First-principles data

formula & system & theory & remark & result \\
\hline
bare tungsten(110) & reaction Hf(NEtMe)4 → Hf(NEtMe)3* + NEtMe* (Hf(NEtMe)4 = tetrakis(ethylmethylamido)hafnium) at a full inhibitor layer of butanethiol (bound by BuSH → C4H9S* + ½ H2; 6.1 per nm²), 1.48 nm² periodic slab, gas held at 10 Pa & transition-state theory on rev-vdW-DF2//r2SCAN+rVV10 & not checked against measurements; a surface atom is drawn up, over an unknown barrier; from a constrained structure, not a true saddle; with estimated vibrations & log10 k$_{fwd}$ (k$_{fwd}$ in s⁻¹, adsorbed reactant) at 250 °C -92.0 \\
amorphous HfO$_2$ with 6.7×10¹⁴ OH/cm² & reaction [C4H9S]* + Hf(NO3)4 → NO3* + [C4H9S]Hf(NO3)3 at a full inhibitor layer of butanethiol (bound by BuSH + OH* → C4H9S* + H2O; 3.3 per nm²), less one molecule per cell,, slab cell with a surface area of 1.19 nm² & optB88-vdW//r2SCAN+rVV10 & not checked against measurements; one patch of a glass that a learned potential made & energy of the separated products relative to the separated reactants 0.98 eV \\
bare TiN(100) & MoO2Cl2 adsorbed on a full inhibitor layer of 1,3-diisopropylimidazol-2-ylidene (bound by IiPr → C9H15N2* + ½ H2; 1.7 per nm²), 1.78 nm² cell & optB88-vdW//r2SCAN+rVV10 & not checked against measurements; its electronic state is in doubt & E$_{ads}$ of the molecule (negative = bound) -3.62 eV \\
amorphous SiO$_2$ with 4.1×10¹⁴ OH/cm² & reaction [C6H5O]* + Ru(tmm)(CO)3 → [C6H5O]Ru(tmm)(CO)2* + CO (Ru(tmm)(CO)3 = tricarbonyl(trimethylenemethane)ruthenium) at a full inhibitor layer of phenol (bound by phenol + OH* → C6H5O* + H2O; 4.1 per nm²), less one molecule per cell,, 1.45 nm² periodic slab, gas held at 10 Pa & transition-state theory on HSE06-D3(BJ)//r2SCAN+rVV10 & not checked against measurements; from a constrained structure, not a true saddle; one patch of a glass that a learned potential made; the slab has a lower form; with estimated vibrations & log10 of the site-normalized net reaction rate in s⁻¹ at 150 °C, with competing channels neglected -25.3; log10 of the site-normalized net reaction rate in s⁻¹ at 250 °C, with competing channels neglected -20.8; log10 of the site-normalized net reaction rate in s⁻¹ at 350 °C, with competing channels neglected -17.7 \\
bare ruthenium(0001) & reaction Ru(EtCp)2 → C14H17Ru* + H* (by C-H scission; Ru(EtCp)2 = bis(ethylcyclopentadienyl)ruthenium) at a full inhibitor layer of (dimethylamino)dimethyl(octyl)silane (bound by SiMe2(nOct)(NMe2) → SiC12H28N* + ½ H2; 1.9 per nm²), slab cell with a surface area of 1.57 nm² & rev-vdW-DF2//r2SCAN+rVV10 & not checked against measurements & apparent activation energy relative to the separated reactants 0.50 eV; barrier height measured from the adsorbed state 1.35 eV; inhibitor-induced shift in transition-state energy (inhibited minus uninhibited surface, each at its best site) 2.34 eV; adsorbed-product state energy with respect to the isolated reactants -0.20 eV \\
bare copper(110) & MoO2Cl2 adsorbed on a full inhibitor layer of (dimethylamino)trimethylsilane (bound by SiMe3(NMe2) → SiC5H14N* + ½ H2; 1.9 per nm²), less one molecule per cell,, 1.08 nm² periodic slab, gas held at 10 Pa & transition-state theory on optB88-vdW//r2SCAN+rVV10 & not checked against measurements; with estimated vibrations & log10 of the equilibrium fractional coverage by the intact molecule at 400 °C, ignoring reactions 0.0 \\
amorphous MoO$_3$ with 4.1 OH/nm² (model of the native oxide on Mo) & reaction Mo(PhEt)2 → C16H19Mo* + H* (by C-H scission; Mo(PhEt)2 = bis(ethylbenzene)molybdenum), slab cell with a surface area of 1.46 nm² & optB88-vdW//r2SCAN+rVV10 & r2SCAN+rVV10 missed its lab check on barriers; a higher saddle may lie on the way; a lower path may exist; one patch of a glass that a learned potential made & barrier height measured from the adsorbed state 2.39 eV; apparent activation energy relative to the separated reactants -0.42 eV \\
O-precovered Mo(110) (θ = 0.5 ML, threefold hollows, 2×1 structure) & reaction Hf(NMe2)4 → C8H23HfN4* + H* (by C-H scission, on the surface's metal atoms; Hf(NMe2)4 = tetrakis(dimethylamido)hafnium) at a full inhibitor layer of aniline (bound by aniline → C6H6N* + ½ H2; 3.9 per nm²), less one molecule per cell,, slab cell with a surface area of 1.82 nm² & r2SCAN+rVV10 & - & atoms-in-molecules (AIM) charge of the reacting C atom at the transition state 0.59 e; atoms-in-molecules (AIM) charge of the reacting H atom at the transition state -0.30 e \\